Simulation summary

When Ru interstitial in a-Zn2SiO4 (in the 0 charge state, mean over the most stable site of each cell) is calculated with PBEsol on r2SCAN geometries (remark: not checked against measurements; a learned potential made the glass), the solution energy (against bulk Ru) is 3.11 eV and the solution energy (against a free Ru atom) is -4.66 eV. We ran scalar-relativistic CCSD(T) on an isolated pair of neutral Zn and Br atoms (lowest electronic state found, relative to the separate atoms) (remark: not checked against measurements) and found that its interaction energy (1.4 Å apart) is 17.36 eV, its interaction energy (1.5 Å apart) is 10.41 eV, its interaction energy (1.6 Å apart) is 5.821 eV, its interaction energy (1.8 Å apart) is 0.879 eV, its interaction energy (2 Å apart) is -1.054 eV and its interaction energy (2.2 Å apart) is -1.619 eV. We ran LDA on Hf0.5Zr0.5O2 (Pca2₁) doped with Ce at 6.25% of the cation sublattice ((001) film, -3% biaxial strain, one Hf15Zr15Ce2O64 SQS) (remark: not checked against measurements) and found that its lattice constant a is 5.058 Å, its lattice constant b is 4.874 Å and its lattice constant c is 5.160 Å. When paired Zr and Si vacancies in ZrSi2 (zirconium silicide) (space group Cmcm) is calculated with RPBE (remark: not checked against measurements), the binding energy (positive if they attract) (Si vacancy and Zr vacancy) is -0.22 eV. When aqueous C6H5O7³⁻ (singlet, protonated at alcohol O; ligand, in any protonation state: citrate) is calculated with ωB97M-V/SMD//B3LYP-D4 with no outer waters, the HOMO energy is -9.117 eV, the LUMO energy (may be a diffuse state) is 1.081 eV, the continuum solvation energy is -1658.4 kJ/mol and the dipole moment (about the center of mass) is 4.81 D. We ran harmonic transition-state theory on r2SCAN+rVV10//rev-vdW-DF2 on the reaction Mo(cyclo[C(CHCH3)CHCHCHCHCH])(PhEt)* → Mo(PhEt)* + cyclo[C(CHCH3)CHCHCHCHCH]* on Mo(321) (PhEt: ethylbenzene) (remark: the same calculation in rev-vdW-DF2 missed its lab check on barriers; close to its periodic image, so may depend on the cell's size; only an estimate, as no saddle converged) and found that its log10 of the forward rate constant in s⁻¹ (200 °C) is -7.0, its log10 of the forward rate constant in s⁻¹ (300 °C) is -3.4 and its log10 of the forward rate constant in s⁻¹ (400 °C) is -0.9. When the reaction CF2* → CF* + F* on Ir(211) is calculated with RPBE//rev-vdW-DF2 (remark: not checked against measurements), the reaction energy (each species adsorbed separately) is -0.51 eV. We ran HSE06 ΔSCF on r2SCAN geometries on B on Si's site next to Ge on Si's site in alpha-quartz SiO2 (space group P3221) (charge -1, atom: Ge with 4 O at 1.71 to 1.76 Å, part of the defect) (remark: such values missed their lab check) and found that its core-level Ge 2p binding-energy shift (relative to Ge on Si's site at charge 0) is -1.23 eV. When a shorted capacitor of tetragonal (P4mm) PbTiO3 (001) between RuO2-ended SrRuO3(001) electrodes (13 cation planes thick, ending in PbO, cubic perovskite SrRuO3 strained to fit the film, abrupt single-domain model) is calculated with HSE06 band edges on the r2SCAN+rVV10 line-up (remark: this method missed its lab check; a band edge is near the Fermi level in r2SCAN+rVV10, so carriers may spill into the film), the electron barrier (interface that the polarization points away from) is 1.70 eV, the electron barrier (interface that the polarization points toward) is 0.64 eV, the hole barrier (interface that the polarization points away from) is 1.15 eV and the hole barrier (interface that the polarization points toward) is 2.21 eV. We ran B2GP-PLYP-D3(BJ)//ωB97X-D3(BJ) on electron-impact ion-pair formation from gas-phase MnH(CO)3 producing MnH(CO)2⁻ and CO⁺ (remark: not checked against measurements; a ground state's spin is unsure; spin-contaminated) and found that its thermochemical threshold energy at 0 K is 14.16 eV. We ran transition-state theory on r2SCAN-D4//PBE0-D3(BJ) on the gas-phase reaction GaMe2(OEt) → GaHMe2 + MeCHO (remark: not checked against measurements; the saddle lies below the separated products) and found that its log10 of the high-pressure rate constant in s⁻¹ (200 °C) is 0.0, its log10 of the high-pressure rate constant in s⁻¹ (300 °C) is 2.3 and its log10 of the high-pressure rate constant in s⁻¹ (400 °C) is 4.0. We ran r2SCAN+rVV10//rev-vdW-DF2 on cyclo[C(CH2)CCHCHCH] adsorbed on Sc/Si-terminated ScSi(010) (axes c < a < b) (remark: the same calculation in rev-vdW-DF2 missed its lab check) and found that its formation energy (against CH4(g) and H2(g)) is 6.46 eV. When Ta4N5 (tantalum nitride) (space group I4/m) (relaxed using the r2SCAN functional) is calculated with LAK + Boltzmann transport with a constant mean free path (remark: not checked against measurements), the transverse orbital magnetoresistance Δρ/ρ (averaged over three axes, with field times mean free path at 100 T nm) is 0.77 %, the transverse orbital magnetoresistance Δρ/ρ (averaged over three axes, with field times mean free path at 1000 T nm) is 29 %, the longitudinal orbital magnetoresistance Δρ/ρ (averaged over three axes, with field times mean free path at 100 T nm) is 0.15 % and the longitudinal orbital magnetoresistance Δρ/ρ (averaged over three axes, with field times mean free path at 1000 T nm) is 4.3 %. We ran harmonic transition-state theory on optB88-vdW//rev-vdW-DF2 on splitting of chemisorbed CH3CH2CH2 into adsorbed CH3CH2CH and a hydrogen adatom on Al-terminated θ-CuAl2(001) (remark: the same calculation in rev-vdW-DF2 missed its lab check on barriers) and found that its log10 of the forward rate constant in s⁻¹ (200 °C) is -1.8, its log10 of the forward rate constant in s⁻¹ (300 °C) is 0.8, its log10 of the forward rate constant in s⁻¹ (400 °C) is 2.6 and its log10 of the backward rate constant in s⁻¹ (300 °C, per site at unit coverages) is 0.0. We ran HSE06-D3//r2SCAN+rVV10 on dicobalt hexacarbonyl tert-butylacetylene adsorbed on β-Si3N4(0001) with 6.0 F and 6.0 NH per nm² (associative (non-dissociative) adsorption at 0.67 nm⁻²) (remark: not checked against measurements) and found that its adsorption energy (negative if bound) is -0.91 eV. When the O self-interstitial in alpha-Al2O3 (charge +1, spin 1/2, about C1 symmetry, nucleus: Al with 6 O at 1.81 to 1.98 Å, 2.44 Å from the atom with the most spin) is calculated with HSE06, the quadrupole coupling eQVzz/h of ²⁷Al is 3.18 MHz, the field-gradient asymmetry η is 0.47, the net spin on the atom (in its Voronoi cell) is 0.002 electrons, the net s spin on the atom (in its PAW sphere) is 0.001 electrons, the net p spin on the atom (in its PAW sphere) is 0.001 electrons and the net d spin on the atom (in its PAW sphere) is 0.001 electrons. We ran r²SCAN on an O atom (bonded to 4 In; 2.96 Å from the defect) (the lower in shift of 2 such) at an O vacancy (charge 0; the missing O was bonded to 3 In; nearest metals In at 1.7 Å, In at 2.1 Å, In at 2.1 Å, In at 3.1 Å and In at 3.6 Å) in non-crystalline In–Ga–Zn oxide with [In]:[Ga]:[Zn] = 10:1:1 (remark: not checked against measurements; a learned potential made the glass; with the core hole its sign may differ) and found that its initial-state O 1s binding-energy shift (relative to its element's mean in the defect-free film) is 0.12 eV and its initial-state O 1s binding-energy shift (relative to the same atom without the defect) is 0.15 eV. We ran ωB97M-V//r2SCAN+rVV10 on a full inhibitor layer of hexanethiol (bound by HexSH + OH* → C6H13S* + H2O) on amorphous HfO2 with 6.7×10¹⁴ OH/cm² (1.19 nm² supercell, coverage of 4.2 molecules/nm²) (remark: r2SCAN+rVV10 missed its lab check on layers' densities and losses; one patch of a glass that a learned potential made; the full layer is unfavourable at 200 °C and 100 Pa) and found that its mean reaction energy per molecule is -0.21 eV and its reaction energy of putting back the most weakly held molecule is -0.10 eV. When antisite Hf on the Al sublattice in intermetallic HfAl (space group Cmcm) is calculated with RPBE + dilute-defect thermodynamics (remark: not checked against measurements), the effective (Arrhenius) formation energy at 300 °C (stoichiometric crystal) is 1.19 eV, the effective (Arrhenius) formation energy at 300 °C (0.2 at.% excess Al) is 2.38 eV and the effective (Arrhenius) formation energy at 300 °C (0.2 at.% excess Hf) is 0.00 eV. We ran ωB97M-V//ωB97X-D3(BJ) on gaseous Nb(SH)5 (name: pentakis(sulfanyl)niobium) and found that its Nb 4d share of the extra electron's orbital in the relaxed anion is 82 %, its H 1s share of the extra electron's orbital in the relaxed anion is 7 %, its S 3p share of the extra electron's orbital in the relaxed anion is 5 % and its root-mean-square radius of the extra electron's orbital in the relaxed anion is 1.6 Å. We ran r2SCAN+rVV10 on OCH3(ads) on clean Cu(111) (associative (non-dissociative) adsorption at 1.14 nm⁻²) and found that its net Bader charge on the adsorbate is -0.59 e, its work function change on adsorption is -0.51 eV and its magnitude of the adsorbate's Hirshfeld spin moment is 0.00 μB. When the gas-phase dissociative ionization e⁻ + SiH2ClI → SiH2Cl + I⁺ + 2 e⁻ is calculated with CCSD(T)//ωB97X-D3(BJ) (remark: not checked against measurements), the thermochemical threshold energy at 0 K is 13.37 eV. We ran CCSD(T)//ωB97X-D3(BJ) on the gas-phase dissociative electron attachment e⁻ + ZnMe(SiH3) → Zn(SiH3)⁻ + CH3 (remark: not checked against measurements) and found that its thermochemical threshold energy at 0 K is 1.79 eV. We ran RPBE//rev-vdW-DF2 on SiHF2(a) → SiF2(a) + H(a) on the Si-terminated (111) face of TiSi2, Strukturbericht C54 and found that its activation barrier from the adsorbed reactant is 0.19 eV. We ran LAK on r2SCAN geometries on an In atom (neighbours O at 2.06, 2.10, 2.10, 2.14 and 2.29 Å; nearest metal Ga at 3.06 Å; 5.05 Å from the defect) at an O vacancy (charge +1; the missing O was bonded to 4 In; nearest metals In at 2.2 Å, In at 2.3 Å, In at 2.5 Å, In at 2.7 Å and Ga at 3.3 Å) in non-crystalline In–Ga–Zn oxide with [In]:[Ga]:[Zn] = 4:1:1 (remark: not checked against measurements; a learned potential made the glass; it may ionize in a larger cell; the isotropic part lacks core polarization; this form is never the stable one in HSE06) and found that its isotropic ¹¹⁵In hyperfine coupling is 161 MHz, its principal ¹¹⁵In hyperfine value (smallest in size) is 157 MHz, its principal ¹¹⁵In hyperfine value (middle in size) is 157 MHz and its principal ¹¹⁵In hyperfine value (largest in size) is 169 MHz. We ran PBE0-D3(BJ)//ωB97X-D3(BJ) on the gas-phase abstraction TiF4 + H → TiF3 + HF (remark: the same calculation in ωB97M-V missed its lab check on activation energies) and found that its activation enthalpy at 298 K (from separated reactants, doublet path) is 72.6 kJ/mol. We ran rev-vdW-DF2 on the formation of cyclo[C(CHCH3)CHCHCHCH]* and OH* from adsorbed ethylcyclopentadienyl and O* on Ru(0001) and found that its C-H distance in the transition state (breaking bond) is 1.41 Å, its H-O distance in the transition state (forming bond) is 1.35 Å, its magnitude of the transition state's imaginary frequency (rigid slab) is 1411 cm-1, its net Bader charge on the adsorbate in the transition state is -1.06 e and its zero-point correction to the forward barrier is -0.13 eV. We ran r²SCAN on an O atom (bonded to 3 In; 3.65 Å from the defect) at interstitial H (charge -1; as a hydroxyl; nearest metals In at 2.6 Å, In at 2.7 Å, In at 2.8 Å, In at 2.9 Å and In at 2.9 Å) in amorphous In-Zn oxide (In:Zn = 5:1) (remark: such values missed their lab check; a learned potential made the glass; it may ionize in a larger cell; metals trap two of the electrons, and in HSE06 such forms are almost never as stable as charge +1; includes a lasting rearrangement of the glass) and found that its quadrupole coupling C_Q of ¹⁷O is 6.15 MHz and its field-gradient asymmetry η is 0.52. When an O atom (of a hydroxyl; neighbours Ga at 1.83 Å (which has 4 O), In at 2.16 Å (6 O); H at 1.004 Å; 1.0 Å from the defect) at interstitial H (charge +1; as a hydroxyl; nearest metals Ga at 2.3 Å, Ga at 2.5 Å, Ga at 2.6 Å, In at 2.7 Å and In at 3.5 Å) in amorphous In-Ga-Zn oxide (In:Ga:Zn = 2:2:1) is calculated with r2SCAN ΔSCF (remark: a learned potential made the glass; includes a lasting rearrangement of the glass; without the cell's charged background, about 0.2 eV higher per unit of positive charge), the core-level O 1s binding-energy shift (relative to its element's mean in the defect-free film) is 1.42 eV. When As on Si's site next to Pt on Si's site in diamond cubic Si (space group Fd-3m) (charge -1, spin 1, about C3v symmetry, nucleus: Si with 1 Pt at 2.31 Å and 3 Si at 2.33 to 2.36 Å, 2.31 Å from the atom with the most spin, mean of 3 alike) is calculated with PBEsol on HSE06 geometries (remark: the ground state is unsure; sensitive to the k-mesh; rough, as it's sensitive to the k-mesh; the isotropic part lacks core polarization), the isotropic ²⁹Si hyperfine coupling a is -20.6 MHz and the axial ²⁹Si hyperfine coupling b (A∥ = a + 2b) is -6.36 MHz. We ran r2SCAN-D4/SMD//B3LYP-D4 on the aqueous cleavage of the Si-O bond of Si(OH)3-OB(OH)3⁻ (a cluster model of borosilicate glass) by water (3 additional explicit water molecules, pure water, associative mechanism) (remark: this method missed its lab check) and found that its Gibbs energy barrier at 25 °C (largest rise from the reactants or any minimum reached first) is 91.9 kJ/mol and its log10 of the Eyring rate per bond in s⁻¹ (25 °C, in pure water) is -3.3. We ran r2SCAN+rVV10 on bis(ethylcyclopentadienyl)ruthenium adsorbed on a full inhibitor layer of dichlorodimethylsilane (bound by SiMe2Cl2 → SiC2H6Cl* + Cl*; 1.7 per nm²), less one molecule per cell, on bare TiN(100) (1.78 nm² cell) and found that its shortest distance from the molecule's C to the surface's Ti is 2.89 Å, its height of the precursor's Ru above the undisturbed layer's top heavy atom is 1.6 Å and its net Bader charge of the adsorbed molecule is -0.02 e.